Simulation summary

In4P3Te (Pm-3m) / WC (remark: doubtful: it includes the strain energy of another functional's geometry) / energy of mixing from InTe and InP in the Fm-3m structure: 84.36 meV/atom
In$_4$PTe$_3$ (No. 221) / WC (remark: doubtful: it includes the strain energy of another functional's geometry) / energy of mixing from InTe and InP in the Fm-3m structure: 82.98 meV/atom